First-principles data

Crystal, Space group, Functional, Remark, Result
InGaAl2Sb2As2, Cm, TASK, -, harmonic mean of the directional hole effective masses 0.164 m_0
Mg₂HgZnSe₄, P4̄m2, DFT-PBEsol, -, harmonic mean of the directional hole effective masses 0.290 m_0; Voigt–Reuss–Hill shear modulus 16.69 GPa; VRH Young's modulus 45.25 GPa; elastic stiffness coefficient c11 80.68 GPa; elastic stiffness coefficient c12 30.49 GPa
Hg₂Zn₂S₃Se, P3m1, DFT-r2SCAN, doubtful: the gap is so narrow that the bands may be inverted, harmonic mean of the directional hole effective masses 0.151 m_0
CsLuTe2, R-3m, DFT-PBEsol, -, harmonic mean of the directional hole effective masses 0.290 m_0; Voigt–Reuss–Hill shear modulus 18.33 GPa; VRH Young's modulus 45.82 GPa; elastic stiffness coefficient c11 53.72 GPa; elastic stiffness coefficient c12 14.77 GPa